ZrTiPt [I4mm, #107] / PET-OMat-S (machine-learned potential) (remark: without LO-TO splitting) / highest zone-center phonon frequency: 274 cm-1
AgAuIn2S4 [I-4, #82] / DFT-HSE06 (remark: without LO-TO splitting) / highest zone-center phonon frequency: 327 cm-1